First-principles data

| compound | symmetry | system | theory | remark | ⁶⁹Ga quadrupole coupling constant [MHz] | net spin within the atom's Voronoi cell [electrons] |
|---|---|---|---|---|---|---|
| β-gallium sesquioxide | C2/m | Hf(Ga)–V(Ga), charge -1, spin 1/2, on the Ga site with 4 O at a mean 1.84 Å and the Ga site with 4 O at a mean 1.84 Å, about Cs symmetry, nucleus: Ga with 4 O at 1.83 to 1.86 Å, 4.28 Å from the atom with the most spin | DD-PBE0 on HSE06 geometries | this charge is never the stable one | 15.5 | 0.000 |
| alpha-gallium mononitride | - | As(N)–Li(Ga), charge +1, spin 1/2, about C1 symmetry, nucleus: Ga with 4 N at 1.91 to 2.26 Å and 1 Li at 2.51 Å, 4.02 Å from the atom with the most spin | PBEsol on HSE06 geometries | a lower, rearranged state exists | 52.4 | 0.006 |